Calculated properties

Calculations on B2 ScCu with DFT (r2SCAN) yield a resistivity at 300 K of 23.2 μΩ cm.
With DFT (r2SCAN), we obtain for calcium nickel silicide (CaNi2Si) (space group P63/mmc, hexagonal) a resistivity at 300 K of 11.7 μΩ cm.
With DFT (r2SCAN), we obtain for Lu3As2Te (space group Immm, orthorhombic) a resistivity at 300 K of 18.9 μΩ cm.
With DFT (r2SCAN), we obtain for intermetallic Sc2Ni2Sn (space group Immm, orthorhombic) a resistivity at 300 K of 34.2 μΩ cm.
Calculations on intermetallic Ta5Mo2Re (space group P4/mmm, tetragonal) with DFT-PBEsol yield a resistivity at 300 K of 6.4 μΩ cm.
With DFT-PBEsol, we obtain for intermetallic YbHg2 (space group P6/mmm, hexagonal) a resistivity at 300 K of 22.5 μΩ cm.
With DFT (r2SCAN), we obtain for lanthanum yttrium antimonide (La3YSb2) (space group P-4m2, tetragonal) a resistivity at 300 K of 125.9 μΩ cm.
Calculations on TaSiSb (space group P4/nmm) with DFT (r2SCAN) yield a resistivity at 300 K of 28.6 μΩ cm.
Calculations on intermetallic LiPtAuIn4 (space group P4/mmm, tetragonal) with DFT-PBEsol yield a resistivity at 300 K of 9.3 μΩ cm.
With DFT-PBEsol, we obtain for intermetallic SrPt (space group P63/mmc, hexagonal) a resistivity at 300 K of 21.1 μΩ cm.
With DFT-PBEsol, we obtain for intermetallic Rh2TaSn (space group I4/mmm, tetragonal) a resistivity at 300 K of 73.1 μΩ cm.
Calculations on LiZn2Al (space group P-6m2) with DFT (r2SCAN) yield a resistivity at 300 K of 11.1 μΩ cm.